Simulation summary

With vdW-DF3-opt2, we obtain for HfTe$_{5}$ (hafnium pentatelluride) [Cmcm, no. 63] an E$_{form}$ of -0.4 eV/atom.
Calculations on Mg2Ni9O13 [Cm] with r²SCAN yield a G of 74 GPa and a Young's modulus (Y) of 196 GPa.